Computed values

compound	case	functional	remark	result
Si–N bond cleavage in the silicon nitride cluster model Si(NHSiH3)2(NH2)-NH2 by F⁻ with NH4⁺ in aqueous solution	with 3 extra waters treated explicitly, 1 mol L⁻¹ preassembled etchant, via an associative path other than the lowest path identified	PBE0-D3(BJ)/SMD//B3LYP-D4	this method missed its lab check; ωB97M-V's Si-N barriers are far below those from measured etch rates	Gibbs energy barrier at 25 °C (largest rise from the reactants or any minimum reached first) 45.5 kJ/mol
the aqueous cleavage of the Si-Si bond of SiH(OH)-Si on an edge of a ten-atom cage cut from silicon and capped with H, as on a (100) face (a cluster model of silicon) by water (helped by H3PO4)	3 further explicit waters, etchant at 1 mol/L, associative path	ωB97M-V/C-PCM//B3LYP-D4	this method missed its lab check	Gibbs energy barrier at 25 °C (largest rise from the reactants or any minimum reached first) 106.0 kJ/mol; log10 of the Eyring rate per bond in s⁻¹ (25 °C, 1 mol/L of etchant) -5.8
Si-N hydrolysis reaction, assisted by H2PO4⁻, in aqueous etching of silicon nitride (modeled as a SiF3-N(SiH3)2 cluster)	associative attack at 1 molar etchant, with 3 more water molecules included explicitly	LC-ωPBE-D3(BJ)/SMD//B3LYP-D4	this method missed its lab check; another of the molecules may react from a side branch more easily; another path, with a much lower barrier, may be taken instead; ωB97M-V's Si-N barriers are far below those from measured etch rates	Gibbs energy barrier at 25 °C (largest rise from the reactants or any minimum reached first) 45.0 kJ/mol; log10 of the Eyring rate per bond in s⁻¹ (25 °C, 1 mol/L of etchant) 4.9